DFT results

r²SCAN predicts that WIr2Pt [Ama2] has a states at the Fermi level of 0.62 per eV per atom.

r²SCAN+rVV10 gives RaGa2Se4 [Cccm] a nearest neighbours (Ga–Se) of 2.40 Å and a nearest neighbours (Ra–Se) of 3.44 Å.

r²SCAN+rVV10 gives InGeF3 [P21/m] an electron effective mass of 0.86 m_e.

r²SCAN+rVV10 predicts that Cs2KZrCl6 [Fm-3m] has a formation energy of -2.27 eV/atom.

r²SCAN+rVV10 gives GdYI6 [C2] a magnetisation of 0.24 T.

r²SCAN predicts that GdCdTiSbO7 [Imma] has a field gradient Vzz (Gd) of -25.1 ×10²¹ V/m², a field gradient's asymmetry (Gd) of 0.40, a quadrupole coupling size (Gd) of 771 MHz, a highest NQR line (Gd) of 395 MHz, a field gradient Vzz (Cd) of -16.5 ×10²¹ V/m² and a field gradient's asymmetry (Cd) of 0.34.

r²SCAN+rVV10 gives C8H12O5 [P-1] a distance to the next valence band of 0.00 eV.

r²SCAN+rVV10 gives TlCrSnS4 [Pm] a sizes of spin moments (with spin-orbit coupling, Cr) of 2.75 μB.

r²SCAN+rVV10 gives LaTh3As4 [Cmmm] a states at Fermi level with spin-orbit coupling of 0.52 per eV per atom.

r²SCAN predicts that La2IrGe3 [Fmmm] has an absorption of a small sphere in water (400 to 700 nm) of 13 μm²/μm³ and an absorption of a small sphere in water (700 to 1350 nm) of 5.3 μm²/μm³.

HSE06 gives potassium metathiosilicate [P-1] a calculated band gap of 3.93 eV.

r²SCAN gives C2H6NaO3PSe [P21/c] a r2SCAN gap without the coupling of 4.31 eV.

r²SCAN+rVV10 gives KCu2VBr8 [P-1] an energy above hull of 64 meV/atom, a cohesive energy of 3.03 eV/atom and a density of 4.22 g/cm³.

r²SCAN gives Mg5Tl2 [Ibam] an absorption of a small sphere in water (400 to 700 nm) of 7.9 μm²/μm³ and an absorption of a small sphere in water (700 to 1350 nm) of 2.3 μm²/μm³.

r²SCAN predicts that Sc6GeTe3S2 [C2/m] has a formation energy of -1.54 eV/atom.

r²SCAN gives DyH3 [P-3c1] an interband ε2 (3 eV) of 7.4 and an interband ε2 (5 eV) of 6.3.

r²SCAN gives FeTeS [Pmn21] an electron mass (along a) of 0.58 m_e, an electron mass (along c) of 0.70 m_e and an electron mass (along b) of 1.7 m_e.

r²SCAN gives HfCuAg [P4/nmm] a formation energy of -0.03 eV/atom.

r²SCAN predicts that MoCoNi [Imm2] has an electrons per atom (filled shells, Mo 4d) of 5.4, a band centre from the Fermi level (filled shells, Mo 4d) of -3.02 eV, an electrons per atom (filled shells, Co 3d) of 7.8, a band centre from the Fermi level (filled shells, Co 3d) of -2.23 eV, an electrons per atom (filled shells, Ni 3d) of 8.8 and a band centre from the Fermi level (filled shells, Ni 3d) of -2.18 eV.

r²SCAN predicts that Ba2AuZn3Al4 [P-4m2] has a reflectance (450 nm) of 52 %, a reflectance (550 nm) of 56 %, a reflectance (633 nm) of 55 % and a reflectance (650 nm) of 55 %.

r²SCAN shifted to the HSE06 gap predicts that KEr2CuS4 [Cmcm] (remark: 4f levels left out) has a calculated onset above band gap of 0.40 eV, an onset of direct absorption at 10 per μm of 3.80 eV, a direct absorption at 589 nm of 0.00 per μm and an efficiency of an ideal solar cell 0.5 μm thick by direct absorption of 9.4 %.

r²SCAN+rVV10 predicts that C26H28CoN4O12 [P-1] has an electrons per atom (filled shells, N 2p) of 3.3, a band centre from the valence band top (filled shells, N 2p) of -6.02 eV, an electrons per atom (filled shells, H 1s) of 0.6, a band centre from the valence band top (filled shells, H 1s) of -7.17 eV, an electrons per atom (filled shells, Co 3d) of 7.2 and a band centre from the valence band top (filled shells, Co 3d) of -1.75 eV.

r²SCAN + spin-orbit coupling predicts that Na4Pd3O8 [R-3m] has a valence spin splitting of 0.00 meV, a valence spin splitting coefficient α of 0.00 eV Å, a conduction spin splitting of 0.00 meV and a conduction spin splitting coefficient α of 0.00 eV Å.

r²SCAN+U shifted to the HSE06 gap gives ZnScMo3O8 [Cc] a calculated onset above band gap of 0.10 eV, an onset of direct absorption at 10 per μm of 3.73 eV, a direct absorption at 589 nm of 4.4 per μm and an efficiency of an ideal solar cell 0.5 μm thick by direct absorption of 25.2 %.

r²SCAN gives ordered Hf1.5Zr2.5N [Ibam] (remark: metallic, and in good metals electrons carry most of the heat) a bulk over shear modulus of 2.61, a longitudinal sound speed of 4.65 km/s, a transverse sound speed of 2.34 km/s, a mean sound speed of 2.63 km/s, a Debye temperature of 294 K and a minimum lattice thermal conductivity of 0.74 W/(m K).

r²SCAN gives ScZn2Al [Amm2] a resistivity times mean free path along worst axis of 14.3 ×10⁻¹⁶ Ω m².

r²SCAN gives AgZn6Ga12 [R-3] a mean Bader basin volume (Ag) of 20.9 Å³, a mean Bader basin volume (Zn) of 15.9 Å³ and a mean Bader basin volume (Ga) of 18.2 Å³.

r²SCAN gives CdPd2PtO6 [Cmmm] a permittivity at 633 nm (ε1) of 5.4 and a permittivity at 633 nm (ε2) of 17.

r²SCAN+U+rVV10 gives HgMn5Br12 [C2/m] a formation energy of -1.13 eV/atom.

HSE06 predicts that VOBrCl [C2] has a sizes of the largest moments within atomic spheres (V) of 0.74 μB and a sizes of the largest moments within atomic spheres (O) of 0.12 μB.

r²SCAN predicts that Ca5Mg3 [P4/mmm] has a colour CIELAB (L*) of 82, a colour CIELAB (a*) of 4, a colour CIELAB (b*) of 8 and a colour CIELAB (C*) of 9.

r²SCAN+U gives AgV(SO4)2 [C2/m] a volume of 12.8 Å³/atom.